Within rev-vdW-DF2, the band of the O-H stretch of OH bonded to Hf (the 2nd highest in wavenumber of 3 such; one mode per cell) at the reacting site before the step Hf-O-H* + InMe3 → Hf-O-InMe2* + CH4 (earlier: HfCl4 binds at O-H and loses Cl as HCl, then H2O replaces the grafted group's Cl with OH, releasing HCl (three times)) on α-cristobalite SiO2(101) with 4.9 single silanols per nm² (1.6 nm² cell) (remark: such values missed their lab check in r2SCAN+rVV10) is found to have a harmonic vibrational wavenumber ν̃ of 3728 cm-1.